Computed values

With r²SCAN + T-matrix and Boltzmann transport, we obtain for a ruthenium substitutional in elemental silicon (neutral charge state) (remark: this method missed its lab check) a critical defect density nc for a 10% loss of lattice thermal conductivity (LTC) at 300 K of 4.3e+18 per cm³ and a critical defect density nc for a 50% loss of lattice thermal conductivity (LTC) at 300 K of 9.2e+19 per cm³.
Calculations on O on C's site in C (Fd-3m) (charge -1, 1 unpaired electron, no free-carrier scattering) with HSE06 (partly with r²SCAN force constants) + T-matrix and Boltzmann transport (remark: the same calculation in r2SCAN missed its lab check on dopants that give free carriers; leaves out scattering by the defect's spin or reorientation; rough, as its spin state depends on the k-points) yield a critical defect density nc for a 10% loss of lattice thermal conductivity (LTC) at 300 K of 1.8e+18 per cm³ and a critical defect density nc for a 50% loss of lattice thermal conductivity (LTC) at 300 K of 2.6e+19 per cm³.
Calculations on interstitial H in 4H-SiC (P63mc) (4H polytype, charge -1, no free-carrier scattering, averaged over directions) with HSE06 (partly with r²SCAN force constants) + T-matrix and Boltzmann transport (remark: the same calculation in r2SCAN missed its lab check on dopants that give free carriers; the defect's scattering is probably a little low) yield a critical defect density nc for a 10% loss of lattice thermal conductivity (LTC) at 300 K of 1e+19 per cm³ and a critical defect density nc for a 50% loss of lattice thermal conductivity (LTC) at 300 K of 2.1e+20 per cm³.
Calculations on silicon substituting for gallium in IGZO (R3m) (ordered structure, charge state +1, phonon-carrier scattering neglected, directionally averaged) with PBEsol (partly with r²SCAN force constants) + T-matrix and Boltzmann transport (remark: the same calculation in r2SCAN missed its lab check on dopants that give free carriers; the defect's scattering is probably a little low; the real, disordered material conducts heat much less well) yield a critical defect density nc for a 10% loss of lattice thermal conductivity (LTC) at 300 K of 2.3e+20 per cm³.
Calculations on manganese substituting for gallium in gallium(III) arsenide (q = -1, 5 unpaired spins, without phonon-carrier scattering) with r²SCAN + T-matrix and Boltzmann transport (remark: this method missed its lab check on dopants that give free carriers; the defect's scattering is probably a little low; leaves out scattering by the defect's spin or reorientation) yield a critical defect density nc for a 10% loss of lattice thermal conductivity (LTC) at 300 K of 2.7e+19 per cm³ and a critical defect density nc for a 50% loss of lattice thermal conductivity (LTC) at 300 K of 4.4e+20 per cm³.
Calculations on arsenic in an interstitial position in germanium (defects of charge -1, ignoring scattering from mobile carriers) with r²SCAN + T-matrix and Boltzmann transport (remark: this method missed its lab check on dopants that give free carriers; rough, as an atom is too loosely held to be harmonic) yield a critical defect density nc for a 10% loss of lattice thermal conductivity (LTC) at 300 K of 4.6e+18 per cm³ and a critical defect density nc for a 50% loss of lattice thermal conductivity (LTC) at 300 K of 8.3e+19 per cm³.
With r²SCAN + T-matrix and Boltzmann transport, we obtain for copper substituting for aluminum in α-aluminium oxide (orientational average, Cu in an off-center position, net defect charge -2, free-carrier scattering omitted) (remark: this method missed its lab check on dopants that give free carriers; the defect's scattering is probably a little low; may not be converged in the phonon mesh) a critical defect density nc for a 10% loss of lattice thermal conductivity (LTC) at 300 K of 2.2e+19 per cm³ and a critical defect density nc for a 50% loss of lattice thermal conductivity (LTC) at 300 K of 3.6e+20 per cm³.
With HSE06 (partly with r²SCAN force constants) + T-matrix and Boltzmann transport, we obtain for manganese substituting for aluminum in aluminium nitride (neutral defect with 4 unpaired electrons, directionally averaged) (remark: the same calculation in r2SCAN missed its lab check; leaves out scattering by the defect's spin or reorientation) a critical defect density nc for a 10% loss of lattice thermal conductivity (LTC) at 300 K of 4.1e+18 per cm³ and a critical defect density nc for a 50% loss of lattice thermal conductivity (LTC) at 300 K of 6.9e+19 per cm³.
Calculations on carbon substituting for gallium in gallium(III) phosphide (C relaxes away from the ideal site, net defect charge -1, phonon scattering by carriers not included) with r²SCAN + T-matrix and Boltzmann transport (remark: this method missed its lab check on dopants that give free carriers; the defect's scattering is probably a little low) yield a critical defect density nc for a 10% loss of lattice thermal conductivity (LTC) at 300 K of 3.9e+18 per cm³ and a critical defect density nc for a 50% loss of lattice thermal conductivity (LTC) at 300 K of 5.4e+19 per cm³.
With PBEsol (partly with r²SCAN force constants) + T-matrix and Boltzmann transport, we obtain for boron substituting for gallium in alpha-gallia (charge q = 0, with off-site relaxation of B, avg. over directions) (remark: the same calculation in r2SCAN missed its lab check; the change in the bonds probably reaches beyond the atoms calculated) a critical defect density nc for a 10% loss of lattice thermal conductivity (LTC) at 300 K of 5.9e+19 per cm³.
With HSE06 (partly with r²SCAN force constants) + T-matrix and Boltzmann transport, we obtain for hafnium substituting for boron in boron nitride (F-43m) (defects of charge +1, ignoring scattering from mobile carriers) (remark: the same calculation in r2SCAN missed its lab check on dopants that give free carriers; the defect's scattering is probably a little low; from a small supercell, whose images affect the defect strongly) a critical defect density nc for a 10% loss of lattice thermal conductivity (LTC) at 300 K of 2.3e+18 per cm³ and a critical defect density nc for a 50% loss of lattice thermal conductivity (LTC) at 300 K of 3.5e+19 per cm³.
Calculations on fluorine substituting for arsenic in aluminium arsenide (F relaxes away from the ideal site, net defect charge +2, phonon scattering by carriers not included) with r²SCAN + T-matrix and Boltzmann transport (remark: this method missed its lab check on dopants that give free carriers; the defect's scattering is probably a little low) yield a critical defect density nc for a 10% loss of lattice thermal conductivity (LTC) at 300 K of 1.8e+18 per cm³ and a critical defect density nc for a 50% loss of lattice thermal conductivity (LTC) at 300 K of 2.3e+19 per cm³.